Computed values

formula  symmetry  theory  result
orthorhombic CaSnO6C2  Cmmm  r²SCAN  net moment 0.00 μB per atom
rhombohedral AlCd2AsS2  R3m  r2SCAN+rVV10  shear modulus 11 GPa; Young's modulus 31 GPa
tetragonal Ni5N  I4/m  r²SCAN  shear modulus 67 GPa; Young's modulus 182 GPa
tetragonal GaInCu2S4  I-42m  HSE  theoretical least direct gap 1.43 eV; theoretical band gap with spin-orbit coupling 1.42 eV